DFT results

Formula  Symmetry  Case  Functional  Remark  Result
wurtzite GaN  -  Ge on the N site (GeN), charge +1, spin 1, about C3v symmetry, nucleus: N with 4 Ga at 1.92 to 1.97 Å, 3.24 Å from the atom with the most spin, mean of 6 alike  HSE06  -  a_iso(¹⁴N) 6.33 MHz; axial part b of the ¹⁴N hyperfine interaction (A∥ = a_iso + 2b) 2.23 MHz; e²Qq/h (¹⁴N) 0.38 MHz; η 0.49; spin-up minus spin-down electron count in the atom's Voronoi cell 0.084 electrons; s-orbital spin population in the atom's PAW sphere 0.005 electrons
β-Si3N4  P63/m  Ti on Si's site next to a vacancy of N, charge 0, spin 1/2, on the N site with 3 Si at a mean 1.73 Å, about Cs symmetry, nucleus: N with 2 Si at 1.71 Å and 1 Ti at 2.00 Å, 2.0 Å from the atom with the most spin  HSE06  -  a_iso(¹⁴N) -0.91 MHz; axial part b of the ¹⁴N hyperfine interaction (A∥ = a_iso + 2b) 2.65 MHz; e²Qq/h (¹⁴N) -1.74 MHz; η 0.60; spin-up minus spin-down electron count in the atom's Voronoi cell 0.053 electrons; spin-up minus spin-down p occupation in the atom's PAW sphere 0.027 electrons
w-AlN  -  C on the Al site (CAl), charge -2, spin 1/2, about Cs symmetry, nucleus: N with 4 Al at 1.83 to 1.89 Å, 2.75 Å from the atom with the most spin  HSE06  this charge is never the stable one  a_iso(¹⁴N) 7.42 MHz; axial part b of the ¹⁴N hyperfine interaction (A∥ = a_iso + 2b) 1.16 MHz; e²Qq/h (¹⁴N) -0.52 MHz; η 0.83; spin-up minus spin-down electron count in the atom's Voronoi cell 0.022 electrons; s-orbital spin population in the atom's PAW sphere 0.003 electrons
sinoite (Si₂N₂O)  -  vacancy–H defect pair (V_Si–Hᵢ), charge -2, spin 1/2, about C1 symmetry, nucleus: N with 2 Si at 1.62 to 1.63 Å, 3.09 Å from the atom with the most spin  DD-PBE0 on HSE06 geometries  -  a_iso(¹⁴N) 10.6 MHz; axial part b of the ¹⁴N hyperfine interaction (A∥ = a_iso + 2b) 1.76 MHz; e²Qq/h (¹⁴N) -1.13 MHz; spin-up minus spin-down electron count in the atom's Voronoi cell 0.034 electrons